At the HSE06 hybrid DFT level, H at an interstitial site paired with a F dopant on an O site (H(i)–F(O)) in cubic yttrium oxide in Ia-3 (charge -1, spin 1/2, about C1 symmetry, nucleus: H with 4 Y at 2.30 to 2.43 Å, 1 F at 2.48 Å and 4 O at 2.55 to 2.63 Å, part of the defect, 4.5 Å from the atom with the most spin) shows an isotropic ¹H HFCC a_iso of 0.21 MHz, an electron–nuclear dipolar coupling A_dip of ¹H (A∥ = A_iso + 2A_dip) of 0.37 MHz and a Voronoi atomic spin population ρ of 0.000 electrons.

At the HSE06 hybrid DFT level, H at an interstitial site paired with a Ca dopant on an Al site (H(i)–Ca(Al)) in corundum (alumina) (charge +1, spin 1/2, about C1 symmetry, nucleus: H with 1 O at 0.99 Å and 1 Ca at 2.15 Å, part of the defect, 6.02 Å from the atom with the most spin) shows an isotropic ¹H HFCC a_iso of 0.07 MHz, an electron–nuclear dipolar coupling A_dip of ¹H (A∥ = A_iso + 2A_dip) of 0.71 MHz and a Voronoi atomic spin population ρ of 0.000 electrons.

According to PBEsol on HSE06 geometries, H at an interstitial site paired with a Li dopant on a Mg site (H(i)–Li(Mg)) in magnesium oxide (MgO) (charge -1, spin 1/2, about C3v symmetry, nucleus: H with 1 Li at 1.69 Å, 3 O at 1.90 Å and 3 Mg at 1.97 Å, part of the defect and with the most spin) (remark: this charge is never the stable one) has an isotropic ¹H HFCC a_iso of 1035 MHz, an electron–nuclear dipolar coupling A_dip of ¹H (A∥ = A_iso + 2A_dip) of 5.81 MHz and a Voronoi atomic spin population ρ of 0.473 electrons.

According to HSE06 hybrid DFT, H at an interstitial site paired with an Y dopant on a La site (H(i)–Y(La)) in A-type lanthanum oxide (charge 0, spin 1/2, about Cs symmetry, nucleus: H with 6 O at 2.45 to 2.56 Å and 6 La at 2.72 to 2.77 Å, part of the defect and with the most spin) (remark: this charge is never the stable one) has an isotropic ¹H HFCC a_iso of 1150 MHz, an electron–nuclear dipolar coupling A_dip of ¹H (A∥ = A_iso + 2A_dip) of 2.39 MHz, a Voronoi atomic spin population ρ of 0.651 electrons and a Ns↑ − Ns↓ in the atom's PAW sphere of 0.308 electrons.

At the HSE06 hybrid DFT level, C on Ge's site next to interstitial H in diamond-cubic Ge in Fd-3m (at the measured lattice, charge 0, spin 1/2, about C3v symmetry, nucleus: H with 1 C at 1.11 Å, part of the defect, 2.17 Å from the atom with the most spin) shows an isotropic ¹H HFCC a_iso of -24.1 MHz, an electron–nuclear dipolar coupling A_dip of ¹H (A∥ = A_iso + 2A_dip) of 18.4 MHz, a Voronoi atomic spin population ρ of 0.137 electrons, a Ns↑ − Ns↓ in the atom's PAW sphere of -0.005 electrons and a site-projected net spin of p character (PAW sphere) of 0.010 electrons.

According to r²SCAN on HSE06 geometries, H at an interstitial site paired with a Ga dopant on a Ti site (H(i)–Ga(Ti)) in rutile (titanium dioxide) (charge -1, spin 1/2, about C1 symmetry, nucleus: H with 1 O at 0.98 Å, part of the defect, 5.62 Å from the atom with the most spin) has an isotropic ¹H HFCC a_iso of 0.01 MHz, an electron–nuclear dipolar coupling A_dip of ¹H (A∥ = A_iso + 2A_dip) of 0.30 MHz and a Voronoi atomic spin population ρ of 0.000 electrons.

At the DD-PBE0 on HSE06 geometries level, H at an interstitial site paired with the P vacancy (H(i)–V(P)) in indium phosphide (InP) (charge +1, spin 1/2, about Cs symmetry, nucleus: H with 2 In at 2.03 Å, part of the defect, 3.34 Å from the atom with the most spin) (remark: this charge is never the stable one) shows an isotropic ¹H HFCC a_iso of 45.2 MHz, an electron–nuclear dipolar coupling A_dip of ¹H (A∥ = A_iso + 2A_dip) of 2.39 MHz and a Voronoi atomic spin population ρ of 0.090 electrons.

According to r²SCAN on HSE06 geometries, H at an interstitial site paired with a La dopant on a Zr site (H(i)–La(Zr)) in zircon (ZrSiO4) (charge -1, spin 1/2, about C1 symmetry, nucleus: H with 1 O at 0.99 Å, part of the defect, 2.61 Å from the atom with the most spin) (remark: this charge is never the stable one) has an isotropic ¹H HFCC a_iso of 10.4 MHz, an electron–nuclear dipolar coupling A_dip of ¹H (A∥ = A_iso + 2A_dip) of 3.69 MHz and a Voronoi atomic spin population ρ of 0.015 electrons.

At the DD-PBE0 on HSE06 geometries level, Y on Ge's site next to interstitial H in α-quartz GeO2 in P3121 (charge +1, spin 1/2, about C1 symmetry, nucleus: H with 1 O at 0.99 Å, part of the defect, 2.55 Å from the atom with the most spin) (remark: a lower, rearranged state exists) shows an isotropic ¹H HFCC a_iso of 0.08 MHz, an electron–nuclear dipolar coupling A_dip of ¹H (A∥ = A_iso + 2A_dip) of 4.21 MHz and a Voronoi atomic spin population ρ of -0.001 electrons.

At the DD-PBE0 on HSE06 geometries level, H at an interstitial site paired with a Nb dopant on a Hf site (H(i)–Nb(Hf)) in baddeleyite-type hafnium oxide (charge +1, spin 1/2, about C1 symmetry, nucleus: H with 1 O at 0.98 Å and 1 Nb at 2.33 Å, part of the defect, 2.33 Å from the atom with the most spin) shows an isotropic ¹H HFCC a_iso of 16.3 MHz, an electron–nuclear dipolar coupling A_dip of ¹H (A∥ = A_iso + 2A_dip) of 5.45 MHz and a Voronoi atomic spin population ρ of 0.017 electrons.

At the r²SCAN on HSE06 geometries level, H at an interstitial site paired with a Zn dopant on an Al site (H(i)–Zn(Al)) in aluminum nitride (AlN) (charge +1, spin 1/2, about Cs symmetry, nucleus: H with 1 N at 1.01 Å and 1 Zn at 1.85 Å, part of the defect, 2.64 Å from the atom with the most spin) shows an isotropic ¹H HFCC a_iso of 1.72 MHz, an electron–nuclear dipolar coupling A_dip of ¹H (A∥ = A_iso + 2A_dip) of 1.32 MHz and a Voronoi atomic spin population ρ of -0.003 electrons.

At the HSE06 hybrid DFT level, H at an interstitial site paired with an Al dopant on a Zr site (H(i)–Al(Zr)) in ordered Hf0.5Zr0.5O2 in Pc (polar orthorhombic phase, Hf and Zr in alternate (001) planes, charge -1, spin 1/2, about C1 symmetry, nucleus: H with 1 O at 0.98 Å and 1 Hf at 2.40 Å, part of the defect, 2.73 Å from the atom with the most spin) (remark: this charge is never the stable one) shows an isotropic ¹H HFCC a_iso of 17.7 MHz, an electron–nuclear dipolar coupling A_dip of ¹H (A∥ = A_iso + 2A_dip) of 2.06 MHz, a Voronoi atomic spin population ρ of 0.009 electrons and a Ns↑ − Ns↓ in the atom's PAW sphere of 0.004 electrons.